Calculations on a sheet of SnCuO2 with PBE (remark: doubtful) yield a vacuum work function of 5.12 eV.

Calculations on SnGeSi2O8 (Cmmm) (+0.8% biaxial strain in the (001) plane) with rigid-ion Morse (force field) yield an energy relative to the unstrained structure of 1.830 meV atom⁻¹ and a direction-averaged in-plane stress σ_ip (positive for tension) of 3.816 GPa.

With PBEsol, we obtain for monoclinic ordered Mg0.5Zn0.5O (Cm, no. 8) (biaxial ε_∥ = -1.5%, (001) plane) a V/N of 11.7 Å³/atom.

With PBEsol, we obtain for orthorhombic CaZn4Cu (Cmmm, no. 65) (biaxial ε_∥ = +0.75%, (001) plane) (remark: doubtful) an energy relative to the unstrained structure of 0.749 meV atom⁻¹.